- monoclinic Cs2PbBr4 (No. 12), +2% biaxial strain in (010), no Poisson relaxation: r²SCAN lowest optical phonon at the zone centre (negative if imaginary) 32.16 cm⁻¹, mean electronic relative permittivity 3.255, long-wavelength refractive index (mean over directions) 1.804
- tetragonal CuPt4 (No. 87), (001) plane strained biaxially by +0.8%: HSE06 lowest optical phonon at the zone centre (negative if imaginary) 105.4 cm⁻¹
- trigonal Ga8TeSe7 (No. 156), uniaxially strained by +0.75% along [11-20]: rVV10 lowest optical phonon at the zone centre (negative if imaginary) 11.76 cm⁻¹
- L21 Co2FeAl, uniaxially strained by -0.75% along [111]: GGA-PBEsol lowest optical phonon at the zone centre (negative if imaginary) 248.9 cm⁻¹
- orthorhombic Be4MgSe4Te (No. 44): PET-OMat-S (machine-learned potential) lowest optical phonon at the zone centre (negative if imaginary) 50.00 cm⁻¹
- tetragonal ScSnTe (No. 129), (001) plane strained biaxially by +1%: SevenNet-0 (machine-learned potential) lowest optical phonon at the zone centre (negative if imaginary) 13.54 cm⁻¹
- orthorhombic CdZn4Se4Te (No. 44), pressure: 0.5 GPa: MACE-MPA-0+D3(BJ) (machine-learned potential) lowest optical phonon at the zone centre (negative if imaginary) 22.98 cm⁻¹
- CsFeF6 (R-3m): B3LYP lowest optical phonon at the zone centre (negative if imaginary) 15.28 cm⁻¹
- cubic NaAg3TiSe4 (No. 215): GGA-PBEsol lowest optical phonon at the zone centre (negative if imaginary) 34.19 cm⁻¹, mean electronic relative permittivity 6.299, long-wavelength refractive index (mean over directions) 2.510, birefringence (extraordinary less ordinary index) 0.000
- monoclinic Na3La3S3Te2Se (No. 8): GGA-PBEsol lowest optical phonon at the zone centre (negative if imaginary) 54.75 cm⁻¹, mean electronic relative permittivity 6.327, long-wavelength refractive index (mean over directions) 2.515
- orthorhombic Sc4Nb3Se (No. 65): GGA-PBEsol lowest optical phonon at the zone centre (negative if imaginary) -74.36 cm⁻¹
- cubic Ba2HfPdO6 (No. 225): r²SCAN lowest optical phonon at the zone centre (negative if imaginary) 122.8 cm⁻¹, mean lattice thermal conductivity at 300 K 8.279 W/(m K), mean lattice thermal conductivity at 300 K with a single isotope of each element 8.341 W/(m K)
- Cd2Hg2ZnSe5 (R3m), -1.2% biaxial strain in the (10-10) plane: Stillinger-Weber (force field) lowest optical phonon at the zone centre (negative if imaginary) 30.25 cm⁻¹
- W4S5Se3 (Pm): r2SCAN+rVV10 lowest optical phonon at the zone centre (negative if imaginary) 22.04 cm⁻¹
- cubic NbV3C4 (No. 221): HSE06 lowest optical phonon at the zone centre (negative if imaginary) 232.4 cm⁻¹
- rhombohedral nickel selenide (No. 166): rVV10 lowest optical phonon at the zone centre (negative if imaginary) 99.50 cm⁻¹
- monoclinic Rb2CsKAg4S4 (No. 12), (100) plane strained biaxially by -1%: HSE06 lowest optical phonon at the zone centre (negative if imaginary) 43.50 cm⁻¹
- ε-InSe (P-6m2), +1% uniaxial strain along [11-20]: rVV10 lowest optical phonon at the zone centre (negative if imaginary) 18.88 cm⁻¹
- HgAl2PbCl4 (C2/m): GGA-PBEsol lowest optical phonon at the zone centre (negative if imaginary) -25.92 cm⁻¹
- hexagonal delafossite ScCuO2, uniaxially strained by -3% along [1-100], zero transverse strain: r2SCAN+D3(BJ)-ATM lowest optical phonon at the zone centre (negative if imaginary) 45.47 cm⁻¹, mean electronic relative permittivity 5.606, long-wavelength refractive index (mean over directions) 2.368
- trigonal MgYIr2Ga2 (No. 164), (0001) plane strained biaxially by +1%: r²SCAN lowest optical phonon at the zone centre (negative if imaginary) 72.53 cm⁻¹
- Hf2Zr3MoN6 (P-62m): GGA-PBEsol lowest optical phonon at the zone centre (negative if imaginary) 148.7 cm⁻¹, resistivity from phonons at 300 K (in the basal plane) 62.20 μΩ cm, resistivity from phonons at 300 K (along c) 20.06 μΩ cm, electron-phonon coupling constant λ 0.489, electrons' mean free path at 300 K 4.126 nm
- monoclinic methane (No. 15), pressure: 8 GPa: r2SCAN+rVV10 lowest optical phonon at the zone centre (negative if imaginary) 158.5 cm⁻¹
- tetragonal PdB (No. 139): SevenNet-l3i5 (machine-learned potential) lowest optical phonon at the zone centre (negative if imaginary) 122.1 cm⁻¹